Computed values

- FePtSn intermetallic (Amm2, orthorhombic): DFT-PBE density 11.73 g/cm³, energy above competing phases 252 meV/atom, cohesive energy 4.67 eV/atom, states at Fermi level 0.59 per eV per atom
- K₂PdBr₂Cl₄ (I4/mmm, tetragonal): HSEsol calculated band gap 1.74 eV
- RbCo₂F₇ (rubidium cobalt fluoride) (P4/mbm, tetragonal): DFT-r2SCAN volume 14.3 Å³ per atom
- K₂CuAlP₂ (potassium copper aluminum phosphide) (Ibam, orthorhombic): DFT-PBE density 2.85 g/cm³, energy above competing phases 34 meV/atom, cohesive energy 3.07 eV/atom